PET-OMAD-S (machine-learned potential) predicts that the (010) facet of Y₃AlO₆ in Cm (film 5.2 angstroms in thickness) has a surface energy of 1.04 J/m².
MACE-MPA-0 (machine-learned potential) predicts that the (0001) facet of Al₂S₃ in R3̄c (film 8.2 angstroms in thickness) has a surface energy of -0.03 J/m².
GGA-PBE predicts that the (112̄0) facet of PtPb in P6₃/mmc (film 4.3 angstroms in thickness) (remark: doubtful: it includes the strain energy of another functional's geometry) has a surface energy of 0.51 J/m².
GGA-PBEsol gives the (112̄0) facet of AgCuAl₂ in R3m (film 8.6 angstroms in thickness) (remark: doubtful: it includes the strain energy of another functional's geometry) a surface energy of 1.33 J/m².
r²SCAN gives the (010) facet of InGaAlBSb₄ in Cm (film 6.4 angstroms in thickness) (remark: doubtful: it includes the strain energy of another functional's geometry) a surface energy of 0.43 J/m².
r²SCAN predicts that the (11-20) surface of Ga2Al3As4Sb in R3m (8.1 Å film) (remark: doubtful: it includes the strain energy of another functional's geometry) has a surface energy of 0.71 J/m².
PET-OMat-S (machine-learned potential) gives the (010) facet of NiSi in Pmmn (film 11.4 angstroms in thickness) a surface energy of 1.65 J/m².
PET-OMat-S (machine-learned potential) gives the (110) surface of galena (PbS) in Fm-3m (8.5 Å film) a surface energy of 0.25 J/m².
PET-OMat-S (machine-learned potential) predicts that the (001) surface of Ti2GeSi3 in P2/c (8.6 Å film) has a surface energy of 1.58 J/m².
LDA predicts that the (11-20) surface of IrCuAl3 in P3m1 (8.4 Å film) (remark: doubtful: it includes the strain energy of another functional's geometry) has a surface energy of 1.74 J/m².
PET-MAD-S 1.6 (machine-learned potential) predicts that the (101̄0) facet of w-BN in P6₃mc (film 4.4 angstroms in thickness) has a surface energy of -0.32 J/m².
GGA-PBE predicts that the (010) surface of MnP-type PdGe in Pnma (3.6 Å film) has a surface energy of 0.88 J/m².
GGA-PBEsol predicts that the (101̄1) facet of CaAl2Si2-type BaCd₂As₂ (film 10.6 angstroms in thickness) (remark: doubtful: it includes the strain energy of another functional's geometry) has a surface energy of 0.39 J/m².
LDA gives the (001) facet of ε-CoSi (film 4.4 angstroms in thickness) (remark: doubtful: it includes the strain energy of another functional's geometry) a surface energy of 2.31 J/m².
PET-OMat-S (machine-learned potential) gives the (110) facet of cristobalite-like GeSe₂ in I4̄2d (film 8.1 angstroms in thickness) a surface energy of 0.39 J/m².
GGA-PBEsol gives the (11-20) surface of GaAlSb2 in R3m (8.7 Å film) a surface energy of 0.59 J/m².